* MoC [No. 187], sodium-on-molybdenum substitution (NaMo): r2SCAN meta-GGA net Bader charge of sodium 0.77 e, Na magnetic moment 0 μ_B, defect relaxation volume 3.0 Å³, shortest Na-C interatomic distance 2.34 Å, shortest Na-Mo interatomic distance 2.77 Å
* *CCHCHCHCHC + *O → *CCHCHCHCC + *OH on Ir(100): r²SCAN+rVV10//rev-vdW-DF2 (remark: the same calculation in rev-vdW-DF2 missed its lab check) ETS − EIS, with the reactants adsorbed separately as the initial state 1.45 eV
* CO₂ adsorbed on Rh(211) with an O precoverage of 7.5 nm⁻², A = 1.07 nm²: r²SCAN+rVV10//rev-vdW-DF2 (remark: the same calculation in rev-vdW-DF2 missed its lab check on clean surfaces; the slab's lower magnetic state isn't used; it binds differently on the clean surface) adsorption energy difference from the bare surface (positive if weaker) 0.64 eV
* TiN(100) (clean surface), N atom (bonded to 2 C and Sn; N-C 1.44 to 1.45 Å, N-Sn 2.03 Å; one of 2 alike) of intact adsorbed Sn(NMe2)4, surface coverage 0.86 nm⁻²: r²SCAN ΔSCF on r²SCAN+rVV10 geometries (remark: its lab check passed, but had no case like this; at best metastable, as a reacted form is lower; the hole is probably overscreened in this small cell) binding energy of the N 1s photoemission line (zero at the Fermi level, calibrated using one measured line) 399.19 eV, ΔBE(N 1s) vs. the substrate peak 1.97 eV, final-state component of the N 1s CLS (referenced to the substrate line) 0.82 eV
* clean (110)-oriented GaP surface, reaction In(CH3)3(g) → In(CH3)2* + CH3* (dissociative adsorption; In(CH3)2 goes to the P atom and CH3 to the Ga atom) at two bonded surface atoms (bare Ga and bare P), simulation cell of area 1.25 nm²: r²SCAN+rVV10 (remark: not checked against measurements) reaction energy ΔEr with respect to the isolated reactants -1.78 eV
* Co monomer on Ta(110) with a quarter of the first-layer atoms replaced by Ru: RPBE (remark: not checked against measurements; the added element's arrangement is assumed) lowest-barrier direction's hop activation energy 0.616 eV
* Ga-Gd co-doped h-BN-like AlN (16.7% Ga, 16.7% Gd of cation sites), constrained to be planar, relaxed lattice parameters and positions (zero stress), one Al₃₂Ga₈Gd₈N₄₈ SQS, no configurational averaging: HSE06 on r²SCAN+rVV10 geometries (remark: this method missed its lab check; 4f levels left out) calculated band gap Eg (counting any defect levels) 2.96 eV
* W diffusion along the coincident-site Rh(111)/Al₂O₃(0001) heterointerface (Al-terminated α-Al₂O₃), 3:1 surface unit cells, twist angle 30°, in-plane strain in Al₂O₃ of -2.2% and -2.2%: RPBE (remark: the same calculation in r2SCAN missed its lab check; an idealized interface; the cell's two interfaces act on each other across the thin layer) Q = E_f + Em along [-101] (E_f = 0 if no defect must form) 2.91 eV, Q = E_f + Em along [1-21] (E_f = 0 if no defect must form) 2.91 eV, change in diffusion activation energy from bulk to boundary (direction of lowest activation energy) -0.99 eV, activation energy in the easiest direction minus the bulk value, plus the segregation energy -1.31 eV
* N_O near the a-SiO₂/a-InGaZnO₄ interface, 1.3 Å into the amorphous InGaZnO4 from interface 1, at a site bonded to 1 Ga + 2 In, Fermi level at the VBM of amorphous InGaZnO4, against N2 molecules and O2 molecules: HSE06 hybrid DFT (remark: one site in one model; not checked against measurements) defect formation energy in charge state 0 4.56 eV, defect formation energy in charge state -1 6.72 eV
* the aqueous cleavage of the W-O bond of WO2(OH)-OWO2OH (a cluster model of WO3) by oxalic acid, 3 further explicit waters, etchant at 1 mol/L, a path on which the metal first binds the new group: r²SCAN-D4/SMD//B3LYP-D4 (remark: this method missed its lab check; no saddle was found, so a constrained structure stands in for it; includes the metal's uptake of water; the metal may hold too few waters; forms with a further bridge, which can be much lower, were left out) G(TS2) − ΣG(isolated reactants) for the W–O bond-forming step at 25 °C -15.0 kJ/mol
* AlN(10-10) with one NH₂ on each surface Al atom and one H on each surface N atom, Al atom (bonded to 3 C, and to N of the surface) of intact adsorbed AlMe3, surface coverage 1.08 nm⁻²: r²SCAN+rVV10 smallest bond length d(Al–C) 1.97 Å, maximum bond distance r_max(Al–C) 2.00 Å, Al–N bond length to the surface 2.03 Å, vertical offset Δz from the highest non-H atom of the pre-adsorption surface 1.8 Å
* zircon-type ZrSiO₄, missing oxygen atom adjacent to a missing oxygen atom (VO–VO), charge -1, spin 1/2, about C2 symmetry, nucleus: O with 1 Si at 1.62 Å and 2 Zr at 2.13 to 2.26 Å, 3.96 Å from the atom with the most spin, mean of 2 alike: DD-PBE0 on HSE06 geometries (remark: this charge is never the stable one) isotropic hyperfine parameter a for ¹⁷O -6.25 MHz, ¹⁷O anisotropic hfi parameter (A∥ − a)/2 -1.04 MHz, atomic spin population (Voronoi partitioning) 0.016 electrons
* monoclinic HfO₂, magnesium-on-hafnium substitution adjacent to a sulfur-on-oxygen substitution (MgHf–SO), charge -1, spin 1/2, on the O site with 3 Hf at a mean 2.08 Å, about C1 symmetry, nucleus: Mg with 4 O at 1.95 to 2.21 Å and 1 S at 2.36 Å, part of the defect, 2.36 Å from the atom with the most spin: r²SCAN on HSE06 geometries (remark: this charge is never the stable one; the isotropic part lacks core polarization) isotropic hyperfine constant a(²⁵Mg) -1.05 MHz, b(²⁵Mg) = (A∥ − a)/2 -0.45 MHz
* ZnInGaO4 [R3m], Er on In's site, ordered model, neutral, 1e20 defects/cm³: r²SCAN + T-matrix and Boltzmann transport (remark: this method missed its lab check; the real, disordered material conducts heat much less well) lattice thermal conductivity along the c axis at 300 K 15.7 W m-1 K-1
* Zn-substituted SiGe (F-43m, 1.56% Zn occupancy on the Ge site, 3.7×10²⁰ cm⁻³), ordered alloy supercell, periodic charge-neutral doping, pristine r2SCAN lattice constants, SOC not included: LAK on r²SCAN geometries (remark: not checked against measurements) number of free holes contributed by each dopant atom 2
* amorphous In-Ga-Zn oxide (In:Ga:Zn = 3:1:1), O atom (bonded to 2 In and 1 Zn; to 3 In and 1 Zn without the defect; 3.88 Å from the defect) at interstitial H (charge +1; as a hydroxyl; nearest metals Zn at 2.4 Å, Zn at 2.4 Å, In at 2.7 Å, In at 2.9 Å and Ga at 3.0 Å): LAK on r²SCAN geometries (remark: such values missed their lab check; a learned potential made the glass; the sign means little, as η is near 1) oxygen-17 quadrupolar coupling C_Q -3.81 MHz
* Nb [No. 229], solute Hf atoms: r2SCAN meta-GGA (remark: this method missed its lab check on differences between solutes) equilibrium activation energy for diffusion by the vacancy mechanism, relative to its most stable site 3.08 eV
* Nb₄N₃ [No. 139], vacancy-mediated potassium diffusion, substitutional on the Nb site, paired with V_Nb: optB86b-vdW on r²SCAN geometries (remark: not checked against measurements; activation energies built on it missed their lab check) barrier to migration parallel to the (001) plane 3.62 eV, Em (3D), upper bound 4.69 eV, highest saddle-point energy for solute jumps, relative to the most stable solute–vacancy pair 2.88 eV
* hexagonal La₂O₃(0001) with no adsorbates, etch step F2(g) → F (on 2 La and 1 O) + F (on 3 La), with the surface's La-O formed (F2 breaking its F-F bond), in-plane cell area of 1.20 nm²: r²SCAN+rVV10 calculated band gap of the thin slab before the reaction step, including surface states 4.46 eV, calculated E_gap (thin slab, incl. surface states, products adsorbed) 1.85 eV
* isolated graphene monolayer, recoil ejection of C from the surface, θ_kick = 25° (outward normal = 0°), random open azimuth, outermost C held to the surface by 3 C-C bonds, 3.91 nm² lateral cell, 0 K: r2SCAN meta-GGA mean length of its C-C bonds to the surface before the kick 1.42 Å, pre-recoil Bader charge QB of the C that receives the kick -0.01 e, mean Bader charge on the bonded C neighbors before the kick 0.00 e
* aqueous equilibrium [Cd(SO4)(H2O)5] + SO4²⁻ ⇌ [Cd(SO4)2(H2O)4]²⁻ + H2O, ligand, in any protonation state: sulfate: PBE0-D3(BJ)/SMD//B3LYP-D4 with no outer waters (remark: the same calculation in ωB97M-V/SMD missed its lab check; the method's mean absolute error on like measurements is 10.0 log units) log10 of the stability constant at 25 °C 7.3
* alpha-quartz SiO₂ [No. 154], nitrogen-on-oxygen substitution adjacent to a sulfur-on-oxygen substitution (NO–SO), lowest formation energy configuration for each q: DD-r²SCAN (remark: not checked against measurements) relaxation volume ΔV_rel of the -1 charge state, Fermi energy at the valence band edge 25.7 Å³, defect relaxation volume in charge state -1 at EF = E_CBM 5.0 Å³, dΔE_f/dε for (001) in-plane biaxial strain (positive in tension), q = -1, εF = 0 at the VBM -119 meV/%, dE_f/dε for uniaxial stress ∥ [100] (ε > 0 in tension, q = -1, EF = E_VBM, min. over orientations) -77 meV/%, formation energy change per unit tensile strain under [100] uniaxial stress, highest value over orientations, q = -1, EF at the valence band maximum -29 meV/%
* Si(100)-2×1 fully covered by Br-Si-Si-Br dimers, one impact of a neutral 25 eV Cl atom, perpendicular incidence, path 0.93 Å from Br lying 2.1 Å above the top and 0.70 Å from Si lying at the top itself, slab temperature 0 K, depths referenced to the highest host atom, positive downward: r²SCAN molecular dynamics (remark: one trajectory, not a mean) projectile depth at 30.4 fs -2.88 Å, projectile depth at 37.9 fs -2.62 Å, projectile depth at 76.6 fs -1.48 Å, projectile depth at 209.7 fs -1.51 Å, projectile depth at 321 fs -2.16 Å, projectile depth at 429 fs -1.17 Å
* otherwise H-terminated Ge(001)-(2×1), reaction Si3H8(g) → SiH(SiH3)2* + H* (dissociative adsorption; SiH(SiH3)2 goes to the Ge atom and H to the Sn atom) at the two atoms of one dimer (bare Ge and bare Sn), surface supercell of 2.56 nm²: transition-state theory on HSE06-D3(BJ)//r²SCAN+rVV10 (remark: r2SCAN+rVV10 missed its lab check on barriers; a lower path may exist) common logarithm of the barrier-crossing frequency per free site, in s⁻¹, from the gas at 1 Torr and 300 °C 0.4, common logarithm of the barrier-crossing frequency per free site, in s⁻¹, from the gas at 1 Torr and 400 °C 0.5, common logarithm of the barrier-crossing frequency per free site, in s⁻¹, from the gas at 1 Torr and 500 °C 0.6, log k (base 10, s⁻¹) referenced to the adsorbed state, T = 300 °C 5.4, log k (base 10, s⁻¹) referenced to the adsorbed state, T = 400 °C 6.5, log k (base 10, s⁻¹) referenced to the adsorbed state, T = 500 °C 7.3